First-principles data

r2SCAN meta-GGA run on Ta2RuCo5 in Cmmm, Nb substituting for Ta, 1 in 8 finished: substitution energy = 0.28 eV
DFT (PBEsol) run on SmRu3B2 in P6/mmm finished: lattice constant a = 5.517 Å, lattice constant c = 2.946 Å; vs experiment: a = 5.514 Å (hexagonal CeCo3B2 type)